compound, symmetry, system, functional, remark, highest Γ-point phonon frequency [cm-1]
FrAgCu2Se2 (francium silver copper selenide), C2/m, -, PBEsol, without LO-TO splitting, 332
In6P2AsSb3, P3m1, -, PET-OMat-S (machine-learned potential), without LO-TO splitting, 286
BaSrTe2 (barium strontium telluride), P4/mmm, -, r2SCAN, without LO-TO splitting, 118
FeCo4, R-3m, -, PBEsol, without LO-TO splitting, 301
RbMoTeO6, P312, -, PET-OMat-S (machine-learned potential), without LO-TO splitting, 639
HfSn2Se6 (hafnium tin selenide), R-3, "uniaxial [11-20] strain of +3.6%, laterally clamped", r²SCAN+D3(BJ), without LO-TO splitting, 230
Ag2VPO6, C2/m, at 6 GPa, r2SCAN, without LO-TO splitting, 1096
H5NBr2, Imm2, under 6 GPa pressure, rVV10, without LO-TO splitting, 3156